First-principles data

compound & space group & case & theory & remark & result \\
\hline
Hg$_{3}$ZnBeTe$_{5}$ & Pm, #6 & -3% isotropic strain within the (001) plane & GW (G0W0 from r²SCAN) & - & computed direct gap E$_{g}$,dir 0.652 eV \\
Li$_{2}$Ba$_{2}$STeF$_{2}$ & P4mm, #99 & - & rev-vdW-DF2 & - & computed direct gap E$_{g}$,dir 2.674 eV \\
Na3Cl2Br & P-3m1 & - & GW (G0W0 from PBE) & - & computed direct gap E$_{g}$,dir 7.053 eV \\
Zn$_{5}$MgS$_{5}$Se & P3m1, #156 & - & DFT (LDA) & - & computed direct gap E$_{g}$,dir 1.432 eV \\
CdZnGe$_{2}$P$_{2}$As$_{2}$ & C2, #5 & - & B1WC & - & computed direct gap E$_{g}$,dir 1.276 eV \\
WTl$_{6}$O$_{12}$ & R$\bar{3}$, #148 & - & hybrid DFT (HSE06) & - & computed direct gap E$_{g}$,dir 1.371 eV \\
In$_{4}$HgAs$_{4}$S & R3m, #160 & - & HLE16 & doubtful: the gap is so narrow that the bands may be crossed or inverted & computed direct gap E$_{g}$,dir 0.103 eV \\
Lu$_{2}$Pb$_{2}$O$_{5}$ & P4/mmm, #123 & in the unit cell of Ba$_{2}$Lu$_{2}$O$_{5}$ & DFT (LDA) & - & computed direct gap E$_{g}$,dir 0.542 eV \\
In$_{2}$Te$_{2}$S$_{3}$ & C2/m, #12 & - & HSE06+D3 & - & computed direct gap E$_{g}$,dir 1.374 eV; hole effective mass (harmonic mean over directions) 0.250 m₀ \\
Zr2SnS6 & P-3m1 & -3.6% biaxial strain in the (0001) plane, other dimensions held & AK13 & - & computed direct gap E$_{g}$,dir 1.889 eV \\
C$_{6}$Al$_{2}$Cl$_{10}$N$_{2}$S$_{4}$ & P$\bar{1}$, #2 & under uniaxial strain of +2% in the [001] direction, other dimensions fixed & HSE06+D3 & - & computed direct gap E$_{g}$,dir 1.525 eV \\
PtS$_{2}$ & P$\bar{3}$m1, #164 & in the unit cell of NiS$_{2}$ & M06-SX & doubtful & computed direct gap E$_{g}$,dir 1.441 eV \\
Ca$_{3}$Sr$_{3}$As$_{4}$N$_{2}$ & P$\bar{6}$2m, #189 & - & hybrid DFT (HSE06) & - & computed direct gap E$_{g}$,dir 1.654 eV \\
CdGaInO$_{4}$ & R3m, #160 & - & r²SCAN-L & - & computed direct gap E$_{g}$,dir 0.926 eV \\
AlGaRh$_{2}$Fe$_{2}$Ti$_{2}$ & P$\bar{4}$m2, #115 & +2.25% [100]/[001] shear strain & HISS & - & computed direct gap E$_{g}$,dir 1.494 eV; energy difference ΔE with respect to the unstrained lattice 3.500 meV per atom; shear stress 3.887 GPa \\
SnGe$_{2}$SSe$_{5}$ & Cm, #8 & - & rev-vdW-DF2 & doubtful: the gap is so narrow that the bands may be crossed or inverted & computed direct gap E$_{g}$,dir 0.429 eV \\